Task: estimate the LAK result for PtPdNi2Si4 (Pm).
Answer: N(E) within ~0.4 eV of E_F 0.297 states/eV per atom

Task: estimate the rMS-RPBEl result for a substitutional phosphorus impurity at the nitrogen site (P_N) in iron dinitride (Pnnm, orthorhombic) (1 in 16).
Answer: N(E) within ~0.4 eV of E_F 0.532 states/eV per atom, spin polarization near the Fermi level -2.45 %, net spin magnetic moment per cell 0.124 Bohr magnetons and maximum local spin moment 0.036 Bohr magnetons

Task: estimate the DFT-r2SCAN result for HfTaSi (Fmmm, orthorhombic).
Answer: N(E) within ~0.4 eV of E_F 0.425 states/eV per atom

Q: What does DFT-r2SCAN give for HfTi₃VN₅ (Cm, monoclinic)?
A: The N(E) within ~0.4 eV of E_F is 0.398 states/eV per atom.